Within transition-state theory on r²SCAN+rVV10, tetrakis(dimethylamido)hafnium adsorbed on TiN(111) with F adsorbed at full coverage in the would-be N positions of the next layer (surface cell area 0.93 nm², p = 10 Pa) (remark: not checked against measurements) is found to have a log10(θ) at adsorption-desorption equilibrium for the intact molecule, 250 °C, reactions ignored of -9.9.

Tricarbonyl(trimethylenemethane)ruthenium adsorbed on a full inhibitor layer of butanethiol (bound by BuSH + F* → C4H9S* + HF; 4.2 per nm²) on HfO₂ (amorphous, 6.7 surface F per nm²) (surface cell area 1.19 nm², p = 10 Pa) was studied in transition-state theory on r²SCAN+rVV10 (remark: not checked against measurements; one patch of a glass that a learned potential made; the slab has a lower form; with estimated vibrations), where its log10(θ) at adsorption-desorption equilibrium for the intact molecule, 250 °C, reactions ignored equals -7.8.